Simulation summary

crystal & case & method & remark & result \\
\hline
a Si dangling bond (backed by three O) with added H near the interface of SiO2 on Si0.75Ge0.25(110) strained to Si & 4.3 Å into the amorphous SiO2 from interface 2 & r²SCAN & one site in one model; a lower structure may be missing; the same calculation in HSE06 missed its lab check & passivation reaction energy (negative if exothermic) exchanging atoms with H2 molecules (Fermi level at mid-gap of Si0.75Ge0.25) -1.90 eV \\
Ti_Zn-H complex near the a-Al2O3/a-InGaZn4O7 interface & 2.3 Å into the amorphous InGaZn4O7 from interface 1 & r²SCAN & one site in one model; includes a wider rearrangement of the stack; not checked against measurements & passivation reaction energy (negative if exothermic) exchanging atoms with H2 molecules (Fermi level at mid-gap of amorphous InGaZn4O7) -0.90 eV \\
complex of added hydrogen and a trivalent silicon center (back-bonded to three C) near the interface in SiO2-covered 4H-SiC(11-20) & 0.8 Å into the 4H-SiC from interface 2 & r²SCAN & one site in one model; a lower structure may be missing; the same calculation in HSE06 missed its lab check & passivation reaction energy (negative if exothermic) exchanging atoms with H2 molecules (Fermi level at mid-gap of 4H-SiC) -1.36 eV \\
O vacancy with added 2 H near the interface of Al2O3 on Si(001) & 0.2 Å into the amorphous Al2O3 from interface 1, the upper (001) face of Si against Al2O3 & HISS & one site in one model; not checked against measurements & passivation reaction energy (negative if exothermic) exchanging atoms with H2 molecules (Fermi level at mid-gap of Si) -0.46 eV \\